When Ca2GaPbN (space group P2_1/m) is calculated with r2SCAN, the net magnetic moment is 0.00 μB per atom.

We ran r2SCAN on a (201)-oriented YIrGe surface (space group Pnma) and found that its work function is 3.51 eV.

We ran r2SCAN on Pd13Al2 (space group C2/m) and found that its net magnetic moment is 0.00 μB per atom.

When lacunar spinel AlMo4S8 (space group F-43m) is calculated with r2SCAN (remark: the magnetic order is undecided), the net magnetic moment is 0.08 μB per atom.